Simulation summary

Formula & Space group & Theory & Excess enthalpy over a mechanical mixture of I4/mmm WSi$_2$ and I4/mmm MoSi$_2$ [meV per atom] & Poisson's ratio from the Hill-averaged bulk and shear moduli & Longitudinal wave velocity of the polycrystalline aggregate [km s⁻¹] & Transverse acoustic velocity v$_T$ in polycrystalline form [km s⁻¹] & Elastic Debye temperature θ$_D$ [K] \\
\hline
ordered Mo$_{0.5}$W$_{0.5}$Si$_2$ & #65 & PBEsol & -1.566 & 0.165 & 7.739 & 4.902 & 676.9 \\